DFT results

Li3Al(BO3)2 (#2) by r2SCAN meta-GGA => m_e* 0.62 m_0
C26H40FeN2O2 (P-1) by r2SCAN+rVV10 => m_e* 17.00 m_0
CsKPH (#156) by r2SCAN+rVV10 => m_e* 0.35 m_0
Ba2PdIrO6 (#87) by r2SCAN meta-GGA => m_e* 2.10 m_0
GeSe (R-3m) by r2SCAN+rVV10 => m_e* 0.29 m_0
Na3Ag(CO3)2 (C2/m) by r2SCAN meta-GGA => m_e* 0.70 m_0
C10H10N2O3 (#2) by r2SCAN+rVV10 => m_e* 2.40 m_0
TaCoGe (#216) by r2SCAN meta-GGA => m_e* 1.40 m_0
Fr2Pb2Ge2O7 (#164) by r2SCAN meta-GGA => m_e* 0.69 m_0
K3NaV2O7 (#12) by r2SCAN meta-GGA => m_e* 6.70 m_0
Rb3NaCr2O8 (P-3m1) by r2SCAN meta-GGA => m_e* 8.00 m_0
ordered Mg0.25Zn0.75O (#31) by r2SCAN meta-GGA => m_e* 0.27 m_0
C11H13NO3S (P-1) by r2SCAN+rVV10 => m_e* 8.50 m_0
CsZn4Sb3O12 (#146) by r2SCAN meta-GGA => m_e* 0.28 m_0
AgCu3O4 (#84) by r2SCAN meta-GGA => m_e* 2.10 m_0
ZrV2O6 (Cm) by r2SCAN+U => m_e* 4.10 m_0
K3ScSb2S6 (#12) by r2SCAN+rVV10 => m_e* 0.62 m_0
Al(SeH)Se (Pm) by r2SCAN+rVV10 => m_e* 0.95 m_0
C28H28Br2Cd2N4O10 (#2) by r2SCAN+rVV10 => m_e* 8.50 m_0
Cu3(PO4)2 (P-1) by r2SCAN meta-GGA => m_e* 27.00 m_0
Rb3Hg2Cl7 (#139) by r2SCAN+rVV10 => m_e* 0.44 m_0
NaCoIO6 (#149) by r2SCAN meta-GGA => m_e* 18.00 m_0
Tl2SnTeO6 (#163) by r2SCAN+rVV10 => m_e* 1.40 m_0
Lu5As2O10Cl (C2/m) by r2SCAN meta-GGA => m_e* 1.70 m_0